Simulation summary

rVV10 gives tetragonal CrV3Mo2Nb2C4 (#107) (remark: doubtful: it includes the strain energy of another functional's geometry) a NbMoCr2C2–NbMoV2C2 mixing energy (P4mm endmembers as reference) of -12.70 meV per atom.